[r2SCAN+rVV10] (001)-oriented polar orthorhombic Hf0.5Zr0.5O2 (space group Pca2_1) between short-circuited nitrogen-terminated TiN(111) electrodes, 8 cation planes thick, ordered alloy, rock-salt TiN strained to fit the film, abrupt single-domain model, polarization counted from cubic fluorite, with 1/2 O removed for each outermost cation at its top interface, polarized toward the top interface, at the interface that the polarization points away from (remark: not checked against measurements; an electrode reconstructed): number of contacts from film Zr to electrode Ti, normalized by interface area = 5.0 per nm², d_min(Zr_film–Ti_electrode) = 3.28 Å, average Zr–Ti contact length (Zr in the film, Ti in the electrode) = 3.64 Å